Computed values

| formula | space group | system | functional | remark | result |
|---|---|---|---|---|---|
| AlH2(CH2CHCH2) adsorbate on Ni2Al3(10-11), Al-terminated | - | - | rev-vdW-DF2 | - | longest Al-H bond length within the adsorbate 1.74 Å |
| ordered Hf0.5Zr0.5O2 | No. 7 | (V_O + Si_Hf) complex, polar orthorhombic phase, Hf and Zr in alternate (001) planes, charge -1, spin 1/2, on the O site with 2 Hf and 1 Zr at a mean 2.11 Å, about C1 symmetry, nucleus: O with 1 Si at 1.72 Å and 2 Zr at 2.09 to 2.22 Å, 1.72 Å from the atom with the most spin | HSE06 | - | net p spin on the atom (in its PAW sphere) 0.015 electrons |
| step Mo(acac)3* → Mo(CH3C(O)CC(CH3)O)(acac)2* + H* on the (110) face of molybdenum precovered by 24.0 B atoms per nm² | - | 1.75 nm² cell, acac: acetylacetonate | rev-vdW-DF2 | this method missed its lab check on clean surfaces' barriers; the search may have missed a lower arrangement of the layer | activation barrier from the adsorbed reactant 0.88 eV; energy of the transition state relative to the gas-phase reactant -1.36 eV |
| monoclinic Hf0.5Zr0.5O2 (P21/c) | - | -3% biaxial strain relative to the polar phase's (011) plane, lowest-energy orientation for this phase, one Hf16Zr16O64 SQS cell | LDA | not checked against measurements | energy relative to the polar Pca21 film -84.6 meV per formula unit |
| gaseous GaBr3(NHMe2) | - | name: tribromo(dimethylamine)gallium | G0W0@ωB97X-D3(BJ)//ωB97X-D3(BJ) | not checked against measurements | binding energy of occupied level 8 (counted from the highest, with levels of like energy grouped) 14.9 eV; binding energy of occupied level 9 (counted from the highest, with levels of like energy grouped) 15.4 eV; binding energy of occupied level 10 (counted from the highest, with levels of like energy grouped) 16.8 eV; binding energy of occupied level 11 (counted from the highest, with levels of like energy grouped) 17.6 eV; binding energy of occupied level 12 (counted from the highest, with levels of like energy grouped) 18.6 eV; binding energy of occupied level 13 (counted from the highest, with levels of like energy grouped) 22.7 eV |
| HfC | No. 225 | cleavage along the (111) plane, stepped cut, 6.56 Å × 6.56 Å cell with a cell angle of 60° | RPBE on rescaled r2SCAN geometries | not checked against measurements; may be of another magnetic state; may depend on the slab's thickness | relaxed work of separation (both faces together, for the lowest structure found in r2SCAN) 5.63 J/m² |
| anatase TiO2 | - | (H_i + Y_Ti) complex, charge +1, spin 1/2, about Cs symmetry, nucleus: O with 3 Ti at 1.92 to 1.99 Å, 2.69 Å from the atom with the most spin, mean of 2 alike | HSE06 | a lower, rearranged state exists | principal ¹⁷O hyperfine value (smallest in size) -3.13 MHz; principal ¹⁷O hyperfine value (middle in size) -3.24 MHz; principal ¹⁷O hyperfine value (largest in size) -22.1 MHz; core-polarization part of the isotropic ¹⁷O hyperfine coupling 5.16 MHz |
| Y on Ti's site in amorphous TiB2 | - | mean over sites | r2SCAN | not checked against measurements; a learned potential made the glass; sites were chosen for an easy hop of the host's atom | binding energy to a neighbouring Ti vacancy (positive if they attract) 0.62 eV; activation energy of the vacancy hop relative to Ti's own (barrier difference less binding) -1.31 eV |